| Crystal | Case | Method | Remark | Result |
|---|---|---|---|---|
| N on Si's site with added H near the interface of Si3N4 on Si(001) | 4.3 Å into the Si from interface 1 | HISS | one site in one model; a metastable level in HSE06; the same calculation in HSE06 missed its lab check | Fermi energy relative to the Si VBM at which charge states +2 and +1 are equally stable 0.54 eV |
| interstitial O near the interface of ZrO₂/SiO₂ on Si(001) | 2.4 Å into the amorphous SiO2 from interface 3, the second interface of SiO2 with ZrO2, bonded to 2 Si at charge 0, bonded to 2 Si at charge -2 | DFT-r2SCAN | one site in one model; one charge is only metastable; the defect moves or rebonds away from this site; not converged with the cell's size; the same calculation in HSE06 missed its lab check | Fermi energy relative to the Si VBM at which charge states 0 and -1 are equally stable -0.78 eV; Fermi energy relative to the Si VBM at which charge states 0 and -2 are equally stable -1.11 eV; Fermi energy relative to the Si VBM at which charge states -1 and -2 are equally stable -1.44 eV |